Calculated properties

In2Sn3S7 (P2_1/m)
functional: r2SCAN shifted to the HSE06 gap
refractive index at long wavelengths: 3.13
electronic permittivity: 9.79
refractive index at 589 nm: 3.47
birefringence at long wavelengths: 0.241
birefringence at 589 nm: 0.553
onset of direct absorption at 1 per μm: 1.17 eV

PmSc(BO3)2 (R-3)
functional: r2SCAN shifted to the HSE06 gap
refractive index at long wavelengths: 1.79
electronic permittivity: 3.19
refractive index at 589 nm: 1.81
birefringence at long wavelengths: 0.058
birefringence at 589 nm: 0.060
Abbe number: 55